{"formula": "ferroelectric Pca21-phase HfO2 with uncompensated V_O (1.56% of O sites)", "case": "(001) film at -2% biaxial strain, Hf32O63 cell, uniform polarization reversal with oxygen crossing the cation planes, through Pbcm", "xc": "DFT (PBEsol)", "remark": "not checked against measurements", "ΔEsw (switching barrier) [meV per formula unit]": 137.2, "energy difference between the reversed and initial states at fixed dopant positions [meV per formula unit]": 0.1, "c-axis spontaneous polarization, half the polarization change on switching [μC/cm²]": 66.4}
{"formula": "wurtzite AlN containing 41.7 at.% scandium relative to total cations", "case": "(0001) film at -1% biaxial strain, one quasi-random Al28Sc20N48 cell, uniform polarization reversal through the layered hexagonal structure", "xc": "DFT-LDA", "remark": "not checked against measurements", "ΔEsw (switching barrier) [meV per formula unit]": 160.0, "energy difference between the reversed and initial states at fixed dopant positions [meV per formula unit]": -2.6}
{"formula": "wurtzite ZnO containing 66.7 at.% magnesium relative to total cations", "case": "(0001) film at -2% biaxial strain, one quasi-random Mg32Zn16O48 cell, uniform polarization reversal through the layered hexagonal structure", "xc": "HSE06 on r2SCAN+rVV10 geometries", "remark": "not checked against measurements", "ΔEsw (switching barrier) [meV per formula unit]": 302.8}
{"formula": "Pca2₁ ZrO2 with 6.25% Y on cation sites, compensated by vacancies on 1.56% of O sites", "case": "stress-free, one quasi-random Zr30Y2O63 cell, uniform polarization reversal with oxygen crossing the cation planes, through Pbcm", "xc": "DFT (PBEsol)", "remark": "not checked against measurements", "ΔEsw (switching barrier) [meV per formula unit]": 136.3, "energy difference between the reversed and initial states at fixed dopant positions [meV per formula unit]": 2.4, "c-axis spontaneous polarization, half the polarization change on switching [μC/cm²]": 66.5}
{"formula": "Pca2₁ ZrO2 with 3.12% Mg on cation sites, compensated by vacancies on 1.56% of O sites", "case": "(111) film at -1% biaxial strain, one quasi-random Zr31MgO63 cell, uniform polarization reversal with the polar and spacer layers swapping roles", "xc": "HSE06 on r2SCAN+rVV10 geometries", "remark": "not checked against measurements", "ΔEsw (switching barrier) [meV per formula unit]": 39.3}
{"formula": "Mg-Ta co-doped wurtzite AlN with 4.17% Mg and 2.08% Ta on the cation sites", "case": "stress-free, one quasi-random Al45Mg2TaN48 cell, lowest unconstrained path found for polarization reversal in 48 formula units", "xc": "DFT (PBEsol)", "remark": "not checked against measurements", "ΔEsw (switching barrier) [meV per formula unit]": 85.8}
{"formula": "cerium-doped Hf0.5Zr0.5O2 in the polar Pca2_1 phase, Ce on 6.25% of cation sites", "case": "stress-free, one quasi-random Hf15Zr15Ce2O64 cell, uniform polarization reversal through the tetragonal structure", "xc": "HSE06 on r2SCAN+rVV10 geometries", "remark": "not checked against measurements", "ΔEsw (switching barrier) [meV per formula unit]": 48.9}
{"formula": "wurtzite AlN with Gd on 16.7% of the cation sites", "case": "stress-free, one quasi-random Al40Gd8N48 cell, lowest unconstrained path found for polarization reversal in 48 formula units", "xc": "DFT-LDA", "remark": "not checked against measurements", "ΔEsw (switching barrier) [meV per formula unit]": 64.6}
{"formula": "wurtzite AlN with In on 33.3% of the cation sites", "case": "stress-free, one quasi-random Al32In16N48 cell, lowest unconstrained path found for polarization reversal in 48 formula units", "xc": "r2SCAN+rVV10", "remark": "not checked against measurements", "ΔEsw (switching barrier) [meV per formula unit]": 95.4}
{"formula": "wurtzite AlN containing 16.7 at.% scandium relative to total cations", "case": "(0001) film at -3% biaxial strain, one quasi-random Al40Sc8N48 cell, lowest unconstrained path found for polarization reversal in 48 formula units", "xc": "DFT (PBEsol)", "remark": "not checked against measurements", "ΔEsw (switching barrier) [meV per formula unit]": 85.3}
{"formula": "Pca2₁ HfO2 with 3.12% Ca on cation sites, compensated by vacancies on 1.56% of O sites", "case": "(111) film at 0% biaxial strain, one quasi-random Hf31CaO63 cell, uniform polarization reversal with oxygen crossing the cation planes, through Pbcm", "xc": "r2SCAN+rVV10", "remark": "not checked against measurements", "ΔEsw (switching barrier) [meV per formula unit]": 166.3, "energy difference between the reversed and initial states at fixed dopant positions [meV per formula unit]": -0.1, "c-axis spontaneous polarization, half the polarization change on switching [μC/cm²]": 66.6, "OOP spontaneous polarization [μC/cm²]": 38.8}
{"formula": "N-doped Pca2₁ HfO2 with N substituting on 3.12% of the anion sublattice and compensating O vacancies on 1.56% of O sites", "case": "stress-free, Hf32O61N2 cell, uniform polarization reversal with oxygen crossing the cation planes, through Pbcm", "xc": "HSE06 on r2SCAN+rVV10 geometries", "remark": "not checked against measurements", "ΔEsw (switching barrier) [meV per formula unit]": 206.6}
{"formula": "orthorhombic HfO2 (Pca21, No. 29) with 12.5% of its cations replaced by Al, one (001) cation plane being filled before the adjacent one is started, and 3.12% of its O sites left vacant to balance the charge", "case": "stress-free, Hf28Al4O62 cell, uniform polarization reversal with the polar and spacer layers swapping roles", "xc": "HSE06 on r2SCAN+rVV10 geometries", "remark": "not checked against measurements", "ΔEsw (switching barrier) [meV per formula unit]": 43.0}
{"formula": "wurtzite Al0.75Sc0.25N:Zn (6.25% of cation sites) with compensating N vacancies (2.08% of N sites)", "case": "stress-free, one quasi-random Al33Sc12Zn3N47 cell, uniform polarization reversal through the layered hexagonal structure", "xc": "r2SCAN+rVV10", "remark": "not checked against measurements", "ΔEsw (switching barrier) [meV per formula unit]": 121.3, "energy difference between the reversed and initial states at fixed dopant positions [meV per formula unit]": 22.4}
{"formula": "polar orthorhombic (Pca21) HfO2 with Ba on 3.12% of the cation sites and compensating vacancies on 1.56% of the O sites", "case": "(111) film at +1% biaxial strain, one quasi-random Hf31BaO63 cell, uniform polarization reversal with the polar and spacer layers swapping roles", "xc": "HSE06 on r2SCAN+rVV10 geometries", "remark": "not checked against measurements; may be too low, as this method's own top may lie elsewhere", "ΔEsw (switching barrier) [meV per formula unit]": 49.6}
{"formula": "wurtzite GaN containing 8.33 at.% gadolinium relative to total cations", "case": "(0001) film at 0% biaxial strain, one quasi-random Ga44Gd4N48 cell, lowest unconstrained path found for polarization reversal in 48 formula units", "xc": "r2SCAN+rVV10", "remark": "not checked against measurements", "ΔEsw (switching barrier) [meV per formula unit]": 100.1}